Computed values

When wurtzite ZnO(10-10) (initially clean) at a coverage of 3.0 HF/nm² (1.34 nm² surface cell) is calculated with r²SCAN+rVV10 (remark: from a provisional projection), the mean H-O ICOHP for added H bonded to 1 O is -8.90 eV and the mean H-O bond order (ICOBI) for added H bonded to 1 O is 0.67. When H3O⁺-mediated Al–O bond hydrolysis in Al(OH)F(H2O)–OAl(OH)2(H2O) (Al2O3 cluster model) in aqueous solution (reactants plus 3 explicit H2O, etchant conc. 1 M, hydrolysis route) is calculated with ωB97M-V/C-PCM//B3LYP-D4 (remark: this method missed its lab check; the change with temperature is unreliable; the metal has fewer neighbors than in many solids, so may react far more easily than its film; the metal may hold too few waters; ωB97M-V's barriers on metals are below measured ones; forms with a further bridge, which can be much lower, were left out), the per-bond log10 TST rate (rate in s⁻¹) for 1 M etchant at T = 80 °C is 0.7 and the per-bond log10 TST rate (rate in s⁻¹) for 1 M etchant at T = 160 °C is 2.6. When SiH2Cl2 precursor or reactant on an unpassivated β-Si3N4(0001) surface (coverage 0.67 × 10¹⁴ cm⁻², molecular state) is calculated with r²SCAN+rVV10 (remark: partly dissociated, with a bond stretched by over 18%; the surface is metastable, as it has a lower form; at best metastable, as a reacted form is lower in r2SCAN+rVV10), the surface distortion energy is 1.36 eV, the adsorbate deformation energy is 3.77 eV, the interaction energy (E_int) of the distorted fragments, adsorbate and surface is -8.61 eV, the nonlocal dispersion component of E_ads is -0.40 eV, the zero-point vibrational energy difference upon adsorption is 0.06 eV and the highest harmonic ν̃ of the adsorbate is 2366 cm⁻¹. When tetragonal P42/nmc HfO2 with La substituting 12.5% of the cation sites and charge-compensating vacancies on 3.12% of the O sites (polar-phase (001) in-plane lattice, ε_∥ = -2%, this phase in its lowest-energy epitaxial orientation, single quasirandom Hf28La4O62 supercell) is calculated with r²SCAN+rVV10 (remark: the tetragonal cell is distorted, and is tetragonal only on average), the effective number of nearest neighbors of La is 7.5, the average bond length of La is 2.427 Å, the effective number of nearest neighbors of Hf is 6.6, the average bond length of Hf is 2.129 Å, the effective number of nearest neighbors of O is 3.3 and the average bond length of O is 2.144 Å. When Mo-for-Pt substitution in a freestanding 1T-phase PtSe2 monolayer is calculated with dielectric-dependent range-separated hybrid r²SCAN, the thermodynamically stable charge state with the Fermi level at mid-gap is 0.00 e, the upper limit of the stable charge-state range is 1 e and the most negative thermodynamically stable charge is -1 e. We ran ωB97M-V//ωB97X-D3(BJ) on gaseous Mg(NHMe) (name: (methylamido)magnesium) (remark: not checked against measurements) and found that its adiabatic electron affinity (AEA) is 1.12 eV. We ran transition-state theory on r²SCAN+rVV10 on the reaction Si-CH3 + HCl → Si-Cl + CH4 of one molecule with one Si-CH3 bond in organosilica glass (SiCOH) with equimolar CH3 and Si (model composition Si22C22O33H66) (one representative site, d(Si–C) = 1.84 Å, attacked Si bound to 3 O + 1 C, leaving C to 3 H + 1 Si, ∠Si–C–X = 111°, 111°, 111°) (remark: not checked against measurements; the glass is a bond-switching model; no tunnelling or back reaction) and found that its base-10 logarithm of the ZPE-inclusive rate prefactor in s⁻¹ at 25 °C is 12.0, its base-10 logarithm of the unimolecular rate constant in s⁻¹ for reaction of the pre-reactive complex at 400 °C is -3.6, its log10(r/s⁻¹) for the per-bond rate r at 400 °C and an equilibrium gas pressure of 1 bar is -6.9, its base-10 logarithm of the ZPE-inclusive rate prefactor in s⁻¹ at 400 °C is 12.0, its base-10 logarithm of the unimolecular rate constant in s⁻¹ for reaction of the pre-reactive complex at 900 °C is 3.1 and its log10(r/s⁻¹) for the per-bond rate r at 900 °C and an equilibrium gas pressure of 1 bar is -1.5. When a surface Zr atom (bonded to 6 O, and to C of the adsorbate; 1.4 Å below the adsorbate-free surface's top heavy atom) beside intact adsorbed Ru(EtCp)2 on clean (-111) face of ZrO2 in the monoclinic phase (at a coverage of 0.75/nm²) is calculated with r²SCAN on r²SCAN+rVV10 geometries, the ground-state q_Bader(Zr) is 2.62 e and the Zr Bader charge (core-hole state, incl. hole charge) is 2.63 e.